optB88-vdW gives the (100) surface of PtNi2Ga [I-4m2] (3.7 Å film) (remark: doubtful: it includes the strain energy of another functional's geometry) a surface energy of 2.12 J/m2. BEEF-vdW gives the (110) facet of Hf4CuZn3 [P4/mmm, no. 123] (4.6 Å film) (remark: doubtful) a density of states within about 0.2 eV of the Fermi level of 0.991 states/eV per atom. HSE06 predicts that the (11-20) surface of BaSrPtSi [R3m] (6.4 Å film) (remark: doubtful: it includes the strain energy of another functional's geometry) has a surface energy of 0.61 J/m2. PBEsol gives Pd on the Cu site (Pd_{Cu}) in chalcopyrite CuAlSe2 [I-42d, no. 122] (1 in 16) (remark: doubtful: the moment doesn't fit the electron count, so bands are partly filled on this k-mesh) a net spin moment of the cell of 0.773 μB and a largest spin moment on one atom of 0.291 μB. r2SCAN gives Sb on the Sn site (Sb_{Sn}) in IrSn2 [Fm-3m, no. 225] (1 in 16) a density of states within about 0.4 eV of the Fermi level of 0.393 states/eV per atom. r2SCAN gives tetragonal SrTiO3 [I4/mcm, no. 140] a lattice constant a of 5.528 Å and a lattice constant c of 7.839 Å. In experiments on it, a = 5.51, c = 7.798 Å (tetragonal, below 105 K). PBEsol predicts that the (001) surface of KLiCu2Cl4 [I222] (16.0 Å film) has an electron affinity of 3.04 eV. PBEsol predicts that ZrTi3MoC4 [Cm, no. 8] has a formation energy of -0.73 eV/atom. PBEsol predicts that CsAgO [I4/mmm, no. 139] has a bulk modulus of 25 GPa. PBEsol predicts that a neutral missing Pt atom (v_{Pt}) (site 3 of 4) in MoPt9Cu2 [P4/mmm, no. 123] (48-atom cell) has a density of states within about 0.4 eV of the Fermi level of 0.968 states/eV per atom. PBEsol gives a neutral Cr-on-Ti antisite (Cr_{Ti}) (site 1 of 2) in AgCrTiS4 [P2, no. 3] (28-atom cell) a net spin moment of the cell of 14 μB and a largest spin moment on one atom of 2.564 μB. HSE06 gives SnGeSi14C4 [Pm] (remark: doubtful: it includes the strain energy of another functional's geometry) an energy of mixing from GeSi7C2 and SnSi7C2 in the R3m structure of -2.452 meV/atom. PBEsol+SOC predicts that MnNiS4 [Imma, no. 74] (remark: not the ground state) has a density of states within about 0.4 eV of the Fermi level of 0.423 states/eV per atom, a largest spin moment on one atom of 2.741 μB and a largest orbital moment on one atom, in size of 0.003 μB. TASK gives the (100) facet of MgLaPdSi2 [I-4m2, no. 119] (8.3 Å film) a density of states within about 0.2 eV of the Fermi level of 0.411 states/eV per atom. optB88-vdW gives Ag on the Mg site (Ag_{Mg}) in MgV2O4 [Imma, no. 74] (1 in 4) (remark: doubtful: it includes the strain energy of another functional's geometry) a substitution energy of 5.09 eV. PBEsol predicts that HfCoGe2 [P4/nmm, no. 129] (remark: without LO-TO splitting) has a highest zone-center phonon of 310 cm-1. PBEsol gives a neutral Ca-on-Sr antisite in SrCaAuSi3 [Fmmm] (24-atom cell, from the pure elements) a formation energy of 0.02 eV. PBEsol gives ScTaPd6 [P4/mmm, no. 123] a volume of 15.1 Å³/atom. MACE-MPA-0 (machine-learned potential) gives Zr3Ti2Ir3 [P6_3/mcm, no. 193] a formation energy of -0.78 eV/atom. SevenNet-0 (machine-learned potential) predicts that MgIn5O8 [F-43m, no. 216] has a bulk modulus of 131 GPa. SevenNet-l3i5 (machine-learned potential) predicts that Hf2NbAg [P4/mmm, no. 123] (remark: doubtful: it relaxed to a cell whose proportions differ from the given one's by over 8%) has a lowest optical phonon at the zone centre (negative if imaginary) of 77.79 cm⁻¹. PBEsol predicts that Mg5Au4Ge [P4/mmm, no. 123] has a volume of 17.6 Å³/atom. LDA (VWN) gives Br on the B site (Br_{B}) (6-fold site) in Ru2B3 [P6_3/mmc, no. 194] (1 in 24) a density of states within about 0.4 eV of the Fermi level of 0.379 states/eV per atom. SevenNet-0 (machine-learned potential) predicts that Zn on the Al site (Zn_{Al}) (next to 8 Al and 4 Rh) in Rh2Al5 [P6_3/mmc, no. 194] (1 in 20) has a substitution energy of 0.42 eV.